Simulation summary

- S4 Ta1 W1 (#187), Sb substitutional on Ta (SbTa), on 1 of 4 sublattice sites: LDA (remark: doubtful: it includes the strain energy of another functional's geometry) substitutional energy 4.98 eV
- Al1 As2 Ga2 Sb1 (#31), P substitutional on Sb (PSb), on 1 of 4 sublattice sites: PET-OMAD-S (machine-learned potential) substitutional energy -0.55 eV
- ZrTaC2 (P-3m1), V substituting for Zr (site 2 of 2), 1 in 9: PET-OMat-S (machine-learned potential) substitutional energy 1.52 eV
- Pb1 Se2 Sn1 Te1 (#160), I substitutional on Te (ITe), on 1 of 7 sublattice sites: PBE+rVV10L (remark: doubtful: it includes the strain energy of another functional's geometry) substitutional energy -0.86 eV